formula  space group  system  theory  remark  E_vac − EF [eV]
Ta2Ru  I4/mmm  (001) surface, 14.5 Å film  DFT-r2SCAN  -  4.28
(11-20) Sc2TeSe surface  P-6m2  3.9 Å thick film  v2-sregTM  -  3.80
(10-10) Li2NbF6 surface  P-31m  17.1 Å thick film  DFT-HSE06  doubtful: a missing or small moment may come from starting with too little spin, or none  3.09
(100) RuIn3 surface  Pnma  7.3 Å thick film  DFT-PBEsol  doubtful  4.06